r²SCAN predicts that the 193Ir Mössbauer spectrum of Sr2Ir4AlSi3 (space group P-4m2) has a mean isomer shift against Ir metal of 0.76 mm/s.
r²SCAN gives recoil-free γ-ray resonance absorption by iridium-193 in Sc2Ir4GaSi3 (space group P-4m2) a mean isomer shift against Ir metal of 0.75 mm/s.